Compound  Symmetry  System  Functional  Result
beta-Ga2O3  -  -  DFT (r2SCAN)  hole polaron level depth (ε_pol − E_VBM) 1.84 eV; hole self-trapping energy 0.677 eV
CaLa8Sc7O24  P-1, no. 2  -  DFT (PBEsol)  net magnetization 0.00 μ_B/atom
ZnCo2O4  Fd-3m, no. 227  -  DFT (r2SCAN)  fully quasi-harmonic mean linear thermal expansivity at room temperature computed with r2SCAN 5.0 ×10⁻⁶ K⁻¹; percentage of the positive CTE contribution offset by negative-Grüneisen modes at room temperature (r2SCAN) 1 %
Y2CdIn  Fm-3m, no. 225  -  DFT (r2SCAN)  density 6.41 g/cm³; energy above the convex hull of competing phases -6 meV atom⁻¹; cohesive energy Ec 3.45 eV per atom; DOS at EF 0.77 per eV per atom
Cu2CdGeTeSe3  Cm  neutral Cu vacancy, Cu-rich  r2SCAN+rVV10  E_form 0.12 eV
YNiGe  Pnma  -  DFT (r2SCAN)  average energy of a set of vacancies 1.90 eV
Y3ScO  Pm-3m, no. 221  -  r2SCAN+rVV10  largest local moment 0.82 μB; Js 0.00 T; Fermi-level spin polarization magnitude 0.00 %; E(lowest non-FM order) − E(FM) -57 meV per magnetic atom
ZnBeTe2  I-42d  (102) surface, slab: large  the study of adsorption in HSE06 (starting from r2SCAN's structures)  DFT-HSE06 adsorption energy of atomic hydrogen 1.69 eV
Sc4AuGa3  Pm  (21-1) surface  r2SCAN+rVV10  specific surface energy 1.37 J/m^2
Mg31Ru32PbP32  Cm, no. 8  -  DFT (r2SCAN)  density 6.12 g/cm³; energy above the convex hull of competing phases 21 meV atom⁻¹; cohesive energy Ec 4.48 eV per atom; DOS at EF 0.40 per eV per atom
Mg2IrCu3  R-3m, no. 166  (10-14) surface  DFT (r2SCAN)  specific surface energy 1.61 J/m^2
antiperovskite Fe3PtN  -  -  DFT (r2SCAN)  G 75 GPa; Young's modulus (Y) 202 GPa
chalcopyrite BeSiP2  -  (2 1 1) surface  DFT (r2SCAN)  specific surface energy 1.28 J/m^2
K2AgNbS4  Fddd, no. 70  -  a fit to the RPA's screening (on r2SCAN's bands)  screening wave vector 1.22 Å⁻¹
TiRhSi  Pnma  -  DFT (r2SCAN)  theoretical band-gap energy 0.00 eV
CaZn2P2  P-3m1, no. 164  -  r2SCAN+rVV10  net magnetization 0.00 μ_B/atom
BaCu3Al2  Cmmm, no. 65  -  DFT (r2SCAN)  net magnetization 0.00 μ_B/atom
delta-FeAl3Si2  Pbcn, no. 60  (1 1 0) surface  DFT (r2SCAN)  adsorption energy E_ads of Cl at the r2SCAN level -1.547 eV
Fe-langasite Ba3Fe3NbSi2O14  -  -  r2SCAN+U  noncollinear stabilization energy relative to the most stable collinear configuration 1.6 meV per magnetic atom; stabilisation energy of non-collinear magnetic order at fixed crystal structure 2.0 meV per magnetic atom; energy gain ΔE of the lowest spin order identified, collinear or noncollinear, vs. the candidate's own order 2.8 meV per magnetic atom; energy gain of the most stable spin configuration, collinear or otherwise, over ferromagnetic alignment 24 meV per magnetic atom
Cu2TeCl2  R3, no. 146  -  hybrid DFT (HSE06)  theoretical band-gap energy 1.29 eV
CaY3Ir8  R3m  -  DFT (r2SCAN)  mean atomic volume 17.8 Å3/atom
ScMnPt2  I4/mmm, no. 139  -  DFT (r2SCAN)  mean atomic volume 16.3 Å3/atom
YZrSn  P4/nmm, no. 129  -  r2SCAN+rVV10  G 39 GPa; Young's modulus (Y) 100 GPa
Ta3GaC2  P63/mmc  -  r2SCANh  theoretical band-gap energy 0.00 eV
Ag3CuTa8F48  P-1, no. 2  -  hybrid DFT (HSE06)  theoretical energy gap including spin-orbit interaction 3.13 eV
MoSi2-type Ti2Zn  -  (1 0 3) surface  DFT (r2SCAN)  specific surface energy 2.03 J/m^2
Ba7Sr8LaO16  R-3m, no. 166  -  r2SCAN0  net magnetization 0.00 μ_B/atom
Sn2Te3  Pnma, no. 62  -  DFT (r2SCAN)  G 8 GPa; Young's modulus (Y) 20 GPa
YWN2  P63/mmc, no. 194  -  DFT (r2SCAN)  density 10.74 g/cm³; cohesive energy Ec 6.35 eV per atom; DOS at EF 0.38 per eV per atom
Bi2SiO5  Cmc21, no. 36  -  r2SCAN+D4  density 7.93 g/cm³; energy above the convex hull of competing phases 6 meV atom⁻¹
CaCuSn3  Cmmm, no. 65  -  r2SCAN+rVV10  density 6.21 g/cm³; energy above the convex hull of competing phases 15 meV atom⁻¹; cohesive energy Ec 3.68 eV per atom; DOS at EF 0.31 per eV per atom
V2C  Pbcn  interstitial He  DFT (r2SCAN)  binding energy (BE) of one additional He atom -3.45 eV; volume change on inserting one He atom 3.3 Å^3; change in total magnetization of the cell upon insertion of one He atom 0.00 μB